DFT results

## HfIrCuIn [F-43m]
GGA-PBEsol results
elastic constant C44: 80.65 GPa
Poisson's ratio (Hill average): 0.387
longitudinal speed of sound in a polycrystal: 4.118 km/s
transverse speed of sound in a polycrystal: 1.770 km/s
elastic Debye temperature: 234.4 K

## orthorhombic B6 Nb4 W1 [Cmmm]
GGA-PBEsol results
energy of formation: -0.7 eV/atom

## Mn2V2Cr3Ru [Pmmm]
PBEsol+SOC results
remark: doubtful
calculated band gap: 0.0 eV

## Ti3MoN4 [R-3m], +3% biaxial strain in the (0001) plane
MACE-MPA-0 (machine-learned potential) results
energy relative to the unstrained cell: 17.95 meV/atom
mean in-plane stress, positive in tension: 9.703 GPa

## monoclinic Ag2 Mg1 S3 Se1 Zr1 [Pm]
HSEsol results
mean electron mass: 0.57 m_e

## TiRhCoTl [I-4m2]
HSE results
calculated band gap: 0.0 eV

## Au2ZnSiSe2Te2 [C2]
PBEsol+U results
calculated smallest direct gap: 0.907 eV

## In6TaVO8 [Pmm2], -1.6% biaxial strain in the (001) plane
GGA-PBEsol results
remark: doubtful: the cell isn't fully relaxed
volume: 18 Å³/atom

## tetragonal Ga4 Mo1 Ta1 V1 [I-4m2]
HSE results
calculated band gap: 0.0 eV

## trigonal Cd1 Hg2 Mg1 Se4 [P3m1]
DFT-LDA results
volume: 27 Å³/atom

## monoclinic O2 Pb1 [C2/m]
TM results
density of states within about 0.2 eV of the Fermi level: 0.154 states/eV per atom

## hexagonal B1 Ga1 V2 [P6<sub>3</sub>/mmc]
HSE results
bulk modulus: 178 GPa